Crystal  Space group  Case  Functional  Result
diamond cubic Si  -  Ti_i center, charge +1, spin 3/2, about Td symmetry, nucleus: Ti with 10 Si at 2.47 to 2.77 Å, part of the defect and with the most spin  DD-PBE0 on HSE06 geometries  local spin population from Voronoi analysis 1.404 electrons
4H-SiC  P63mc  B on C's site next to interstitial O, 4H polytype, charge +2, spin 1/2, on the quasi-cubic site of C, about Cs symmetry, nucleus: Si with 4 C at 1.88 to 1.90 Å, 2.91 Å from the atom with the most spin  HSE06  local spin population from Voronoi analysis 0.006 electrons; s-orbital spin population in the atom's PAW sphere -0.001 electrons; p-projected spin magnetization within the atom's PAW sphere 0.006 electrons; d contribution to the site's PAW-sphere spin magnetisation 0.001 electrons